According to PBEsol, AuNiAgIn (space group F222) has an average nearest-neighbor distance around Ni (CN = 12) of 2.827 Å.